First-principles data

Li$_{2}$CdSiTe$_{4}$ in I$\bar{4}$, #82, +2.25% shear strain between [100] and [001]
functional: PW91
direction-averaged hole mass m$_{h}$ (harmonic mean): 0.429 m_0

NaSn3 in Pm-3m
functional: PBEsol
minimum optical phonon frequency ω$_{min}$ at the Γ point (imaginary modes negative): 57.20 1/cm

LiNbO3-type ZnSnO$_{3}$
functional: PBEsol
ΔH$_{f}$: -1.63 eV per atom

Nb2WMo in Pmm2, +2% biaxial strain in the (001) plane
functional: MACE-MPA-0 (machine-learned potential)
strain energy: 12.89 meV atom⁻¹
mean biaxial stress (tension positive): 5.839 GPa

ordered Zr$_{0.25}$Ti$_{0.75}$N in R$\bar{3}$m, #166, +1.6% biaxial strain in the (0001) plane, other dimensions held
functional: PBEsol
mean nearest-neighbor separation: 2.159 Å
shortest bond length from Zr to its first coordination sphere: 2.254 Å
distance from Zr to its farthest first-shell neighbor: 2.254 Å

As$_{4}$AlGaN$_{3}$P$_{3}$ in P3m1, #156
functional: LDA
density: 4.064 g/cm³
mean nearest-neighbor separation: 2.119 Å
a: 3.262 Å
c-axis length: 47.12 Å
mean first-shell distance ⟨R⟩ for the As site: 2.363 Å

LaScGa$_{2}$O$_{6}$ in I$\bar{4}$2m, #121
functional: r²SCAN
remark: doubtful
direction-averaged hole mass m$_{h}$ (harmonic mean): 1.057 m_0

HfZr2TiO8 in I-42m, -1% biaxial strain in the (110) plane
functional: MACE-MPA-0 (machine-learned potential)
strain energy: 0.459 meV atom⁻¹
mean biaxial stress (tension positive): -0.739 GPa

ZrSi$_{3}$O$_{8}$ in P$\bar{4}$m2, #115, +3% biaxial strain in the (001) plane
functional: rigid-ion Morse (force field)
strain energy: 9.640 meV atom⁻¹
mean biaxial stress (tension positive): 2.482 GPa

Li in Im-3m
functional: LDA
electronic density of states near the Fermi level (within about 0.2 eV): 0.476 states/eV per atom
average v$_{F}$: 8.204 10⁵ m/s
Hill shear modulus: 4.82 GPa
aggregate Young's modulus Y (VRH): 13.16 GPa
single-crystal elastic constant C11: 16.81 GPa
single-crystal elastic constant C12: 16.01 GPa
measured: shear modulus = 4.2 GPa (β (bcc, A2)), Young's modulus = 11.5 GPa (bcc), C11 = 13.5 GPa (bcc, 298 K), C12 = 11.4 GPa (single crystal, 298 K, adiabatic)

Hf$_{3}$Zr$_{2}$TiN$_{6}$ in C2/m, #12, +1.2% uniaxial strain along [001]
functional: PBEsol
electronic density of states near the Fermi level (within about 0.4 eV): 0.335 states/eV per atom
strain energy: 1.487 meV atom⁻¹
uniaxial tensile stress (negative in compression): 4.087 GPa

PtSe$_{2}$, ultrathin sheet
functional: HSEsol
theoretical direct gap E$_{g}$,dir: 2.197 eV